First-principles data

Calculations on Nb$_{3}$Ge$_{5}$ (I4/mcm, #140) with r2SCAN yield a theoretical density of 7.76 g/cc, an E$_{hull}$ (compound itself excluded from the hull) of 477 meV/atom, a cohesive energy per atom of 4.72 eV atom⁻¹ and a DOS(E$_{F}$) of 0.82 per eV per atom.
Calculations on WGaSi (P$\bar{1}$, #2) (spin-unpolarized) with r2SCAN yield a theoretical density of 10.92 g/cc, a cohesive energy per atom of 5.29 eV atom⁻¹ and a DOS(E$_{F}$) of 0.332 per eV per atom.